Simulation summary

* Re3GeAs6 [R-3m]: r2SCAN meta-GGA total magnetic moment per atom 0.00 μ_B/atom
* V7O6F2 [R-3m]: r2SCAN+U+rVV10 (remark: the magnetic order is undecided) total magnetic moment per atom 0.00 μ_B/atom
* Ca2HgPb [Fm-3m]: r2SCAN meta-GGA total magnetic moment per atom 0.00 μ_B/atom
* CoBe2Zn2 [I4/mmm]: r2SCAN meta-GGA (remark: the magnetic order is undecided) total magnetic moment per atom 0.00 μ_B/atom
* TiReGe [P-62m]: r2SCAN meta-GGA total magnetic moment per atom 0.00 μ_B/atom
* LuUCl8 [I-4]: r2SCAN+U (remark: the magnetic order is undecided) total magnetic moment per atom 0.10 μ_B/atom
* Ca3LaN3 [Pm-3m]: r2SCAN meta-GGA total magnetic moment per atom 0.25 μ_B/atom
* Fe5As4 [P4mm]: r2SCAN meta-GGA total magnetic moment per atom 0.00 μ_B/atom